First-principles data

r2SCAN meta-GGA gives Zn₃Cu₆As₄S₁₂ in R3, rhombohedral a net spin moment of 0.00 μB/atom.

r2SCAN meta-GGA gives BiPd₂La₂Sb in P3m1, trigonal a density of 8.74 g/cm³, an energy relative to competing phases of 34 meV per atom, an E_coh per atom of 4.63 eV atom⁻¹ and an electronic density of states at the Fermi level N(EF) of 0.084 per eV per atom.